Calculated properties

B3LYP gives AlSi28C3 in I-43m a volume of 18 Å³ per atom.

r2SCAN meta-GGA predicts that the (100) surface plane of PdSi64 in P-43m (remark: may be polar) has a surface energy of 1.5 J/m².

GGA-PBEsol predicts that the (211) surface plane of Zr2ScSb in P42/mmc has a surface energy of 1.4 J/m².

r2SCAN meta-GGA gives the (01-12) surface plane of Zr5Hf3N8 in R-3m (remark: on the HfZr3N4 side of (01−12), next to Zr) a barrier to splitting adsorbed H2 in r2SCAN of 0.48 eV, a barrier to splitting gaseous H2 in r2SCAN of 0.294 eV and a transition-state energy for splitting H2 in r2SCAN of 0.29 eV.

HSE06 hybrid DFT gives SnTi7Ni16O32 in P-43m a volume of 10 Å³ per atom.

r2SCAN+rVV10 predicts that the (111) surface plane of SnTbGe in Cmcm has a work function of 3.9 eV.

the study of adsorption in HSE06+D4 (starting from r2SCAN's structures) predicts that the (102) surface plane of Pd4CaP3 in P4/mmm has an adsorption energy of OH by HSE06+D4 of -0.73 eV, an adsorption energy of O by HSE06+D4 of -1.28 eV and an adsorption energy of O less that of OH by HSE06+D4 of -0.55 eV.

When CdSiP2 (chalcopyrite, I-42d) is measured, the density is 4 g/cm³. r2SCAN meta-GGA gives cadmium silicon diphosphide in P-4m2 a density of 3.96 g/cm³ and a cohesive energy of 3.31 eV/atom.